DFT results

[r²SCAN] La2Pd3AuAl4 [No. 115]: imaginary dielectric function ε_2 (interband only) at 3 eV = 4.8, imaginary dielectric function ε_2 (interband only) at 5 eV = 6.5
[r²SCAN] Ca3InSn2 [No. 123]: imaginary dielectric function ε_2 (interband only) at 0.5 eV = 43, imaginary dielectric function ε_2 (interband only) at 0.75 eV = 64, imaginary dielectric function ε_2 (interband only) at 1 eV = 35, imaginary dielectric function ε_2 (interband only) at 1.25 eV = 20, imaginary dielectric function ε_2 (interband only) at 1.5 eV = 13, imaginary dielectric function ε_2 (interband only) at 2 eV = 7.8
[r²SCAN] o-Ni4B3: imaginary dielectric function ε_2 (interband only) at 3 eV = 12, imaginary dielectric function ε_2 (interband only) at 5 eV = 8.8
[r²SCAN] PdPt7Bi2As2 [No. 139]: imaginary dielectric function ε_2 (interband only) at 0.5 eV = 99, imaginary dielectric function ε_2 (interband only) at 0.75 eV = 53, imaginary dielectric function ε_2 (interband only) at 1 eV = 45, imaginary dielectric function ε_2 (interband only) at 1.25 eV = 43, imaginary dielectric function ε_2 (interband only) at 1.5 eV = 30, imaginary dielectric function ε_2 (interband only) at 2 eV = 20
[r²SCAN] Hf4C3S [No. 194]: imaginary dielectric function ε_2 (interband only) at 3 eV = 9.6, imaginary dielectric function ε_2 (interband only) at 5 eV = 8.5
[r²SCAN] NiPdAu [No. 129]: imaginary dielectric function ε_2 (interband only) at 3 eV = 9.5, imaginary dielectric function ε_2 (interband only) at 5 eV = 4.9
[r²SCAN] MgTaSn [No. 129]: imaginary dielectric function ε_2 (interband only) at 0.5 eV = 20, imaginary dielectric function ε_2 (interband only) at 0.75 eV = 17, imaginary dielectric function ε_2 (interband only) at 1 eV = 14, imaginary dielectric function ε_2 (interband only) at 1.25 eV = 9.7, imaginary dielectric function ε_2 (interband only) at 1.5 eV = 9.9, imaginary dielectric function ε_2 (interband only) at 2 eV = 19
[r²SCAN] Co7NiSi16 [No. 225]: imaginary dielectric function ε_2 (interband only) at 0.5 eV = 38, imaginary dielectric function ε_2 (interband only) at 0.75 eV = 22, imaginary dielectric function ε_2 (interband only) at 1 eV = 7.1, imaginary dielectric function ε_2 (interband only) at 1.25 eV = 3.7, imaginary dielectric function ε_2 (interband only) at 1.5 eV = 2.7, imaginary dielectric function ε_2 (interband only) at 2 eV = 4.0
[r²SCAN] Ca2Mg3Rh2 [No. 12]: imaginary dielectric function ε_2 (interband only) at 0.5 eV = 77, imaginary dielectric function ε_2 (interband only) at 0.75 eV = 48, imaginary dielectric function ε_2 (interband only) at 1 eV = 25, imaginary dielectric function ε_2 (interband only) at 1.25 eV = 18, imaginary dielectric function ε_2 (interband only) at 1.5 eV = 15, imaginary dielectric function ε_2 (interband only) at 2 eV = 11
[r²SCAN] ZrVMn4 [No. 160]: imaginary dielectric function ε_2 (interband only) at 3 eV = 16, imaginary dielectric function ε_2 (interband only) at 5 eV = 9.1
[r²SCAN] LaZnGa4 [No. 191]: imaginary dielectric function ε_2 (interband only) at 0.5 eV = 84, imaginary dielectric function ε_2 (interband only) at 0.75 eV = 95, imaginary dielectric function ε_2 (interband only) at 1 eV = 76, imaginary dielectric function ε_2 (interband only) at 1.25 eV = 59, imaginary dielectric function ε_2 (interband only) at 1.5 eV = 34, imaginary dielectric function ε_2 (interband only) at 2 eV = 25
[r²SCAN] Sc2HfNi [Cmcm]: imaginary dielectric function ε_2 (interband only) at 0.5 eV = 58, imaginary dielectric function ε_2 (interband only) at 0.75 eV = 46, imaginary dielectric function ε_2 (interband only) at 1 eV = 32, imaginary dielectric function ε_2 (interband only) at 1.25 eV = 25, imaginary dielectric function ε_2 (interband only) at 1.5 eV = 24, imaginary dielectric function ε_2 (interband only) at 2 eV = 17
[r²SCAN] Pd5Zn6 [No. 71]: imaginary dielectric function ε_2 (interband only) at 3 eV = 7.7, imaginary dielectric function ε_2 (interband only) at 5 eV = 5.8
[r²SCAN] CaPd4CuSn2 [No. 166]: imaginary dielectric function ε_2 (interband only) at 0.5 eV = 39, imaginary dielectric function ε_2 (interband only) at 0.75 eV = 14, imaginary dielectric function ε_2 (interband only) at 1 eV = 11, imaginary dielectric function ε_2 (interband only) at 1.25 eV = 11, imaginary dielectric function ε_2 (interband only) at 1.5 eV = 11, imaginary dielectric function ε_2 (interband only) at 2 eV = 10
[r²SCAN] Zn3GaO4 [I-42m]: imaginary dielectric function ε_2 (interband only) at 3 eV = 0.03, imaginary dielectric function ε_2 (interband only) at 5 eV = 0.86
[r²SCAN] LaAuZn2Ga [No. 44]: imaginary dielectric function ε_2 (interband only) at 3 eV = 7.1, imaginary dielectric function ε_2 (interband only) at 5 eV = 8.2
[r²SCAN] VMo2Cr [No. 216]: imaginary dielectric function ε_2 (interband only) at 3 eV = 31, imaginary dielectric function ε_2 (interband only) at 5 eV = 15
[r²SCAN] Y3IrPt2In3 [No. 189]: imaginary dielectric function ε_2 (interband only) at 0.5 eV = 61, imaginary dielectric function ε_2 (interband only) at 0.75 eV = 39, imaginary dielectric function ε_2 (interband only) at 1 eV = 30, imaginary dielectric function ε_2 (interband only) at 1.25 eV = 20, imaginary dielectric function ε_2 (interband only) at 1.5 eV = 15, imaginary dielectric function ε_2 (interband only) at 2 eV = 14
[r²SCAN] Sc4RuPd2In [No. 166]: imaginary dielectric function ε_2 (interband only) at 0.5 eV = 93, imaginary dielectric function ε_2 (interband only) at 0.75 eV = 37, imaginary dielectric function ε_2 (interband only) at 1 eV = 21, imaginary dielectric function ε_2 (interband only) at 1.25 eV = 11, imaginary dielectric function ε_2 (interband only) at 1.5 eV = 8.2, imaginary dielectric function ε_2 (interband only) at 2 eV = 10
[r2SCAN+rVV10] RhAuBi4 [No. 123]: imaginary dielectric function ε_2 (interband only) at 0.5 eV = 87, imaginary dielectric function ε_2 (interband only) at 0.75 eV = 70, imaginary dielectric function ε_2 (interband only) at 1 eV = 30, imaginary dielectric function ε_2 (interband only) at 1.25 eV = 28, imaginary dielectric function ε_2 (interband only) at 1.5 eV = 23, imaginary dielectric function ε_2 (interband only) at 2 eV = 24
[r²SCAN] Sc4Pt2Zn3 [No. 164]: imaginary dielectric function ε_2 (interband only) at 3 eV = 8.0, imaginary dielectric function ε_2 (interband only) at 5 eV = 9.5
[r²SCAN] Sr2CuAu [No. 11]: imaginary dielectric function ε_2 (interband only) at 0.5 eV = 19, imaginary dielectric function ε_2 (interband only) at 0.75 eV = 36, imaginary dielectric function ε_2 (interband only) at 1 eV = 28, imaginary dielectric function ε_2 (interband only) at 1.25 eV = 15, imaginary dielectric function ε_2 (interband only) at 1.5 eV = 12, imaginary dielectric function ε_2 (interband only) at 2 eV = 12
[r²SCAN] TiNiRhCu [No. 47]: imaginary dielectric function ε_2 (interband only) at 0.5 eV = 11, imaginary dielectric function ε_2 (interband only) at 0.75 eV = 15, imaginary dielectric function ε_2 (interband only) at 1 eV = 25, imaginary dielectric function ε_2 (interband only) at 1.25 eV = 37, imaginary dielectric function ε_2 (interband only) at 1.5 eV = 47, imaginary dielectric function ε_2 (interband only) at 2 eV = 56
[r²SCAN] Sr2Mg3Ag2 [No. 12]: imaginary dielectric function ε_2 (interband only) at 0.5 eV = 83, imaginary dielectric function ε_2 (interband only) at 0.75 eV = 61, imaginary dielectric function ε_2 (interband only) at 1 eV = 31, imaginary dielectric function ε_2 (interband only) at 1.25 eV = 18, imaginary dielectric function ε_2 (interband only) at 1.5 eV = 13, imaginary dielectric function ε_2 (interband only) at 2 eV = 10